## Co(0001) precovered with one monolayer of H in threefold fcc hollows, reaction SiMe3(NMe2) → SiMe3* + NMe2* (with further changes of bonds; SiMe3(NMe2) = (dimethylamino)trimethylsilane), 0.84 nm² supercell
RPBE//r²SCAN+rVV10 results
remark: not checked against measurements; a product has no bond to the surface, and might desorb; other bonds change too
ΔEr for forming the adsorbed products from the non-interacting reactants: 2.72 eV

## amorphous mixed oxide of indium, gallium and zinc in the atomic proportions 1:1:4, O atom (bonded to 1 In and 2 Ga; 2.80 Å from the defect) at an O vacancy holding one H (charge -1; as H on metal; the missing O was bonded to 1 In, 1 Ga and 1 Zn; nearest metals Ga at 2.0 Å, In at 2.1 Å, Zn at 2.4 Å, In at 3.2 Å and Zn at 3.5 Å)
r²SCAN results
remark: not checked against measurements; a learned potential made the glass; it may ionize in a larger cell; metals trap two of the electrons, and in HSE06 such forms are almost never as stable as charge +1; without the cell's charged background, about 0.2 eV higher per unit of positive charge; with the core hole its sign may differ
O 1s binding energy shift without final-state effects, relative to the O average in the defect-free film: 0.34 eV
O 1s binding energy shift without final-state effects, relative to the same atom in the absence of the defect: 0.08 eV

## the reaction CHCO* → CHC* + O* on Rh(111) precovered with 6.0 O per nm², 1.01 nm² cell
RPBE//rev-vdW-DF2 results
remark: the barrier may be too high, as the path starts above the reactants' lowest state; the layer rearranges into a higher form than its reference, and a lower one may exist
forward activation barrier from the adsorbed reactant: 2.76 eV
activation barrier for the back reaction starting from separately adsorbed products: 1.34 eV
change in transition-state energy from the clean surface, with both energies relative to the gas: 1.31 eV

## bare W(110), ordered monolayer of the alkyne C14H26 (R-C≡CH → RCC* + ½ H2, R = dodecyl)
rev-vdW-DF2 results
remark: this kind of calculation missed its lab check
surface coverage that minimizes the energy per molecule (out of 3.54, 4.04 and 4.72): 3.54 molecules/nm²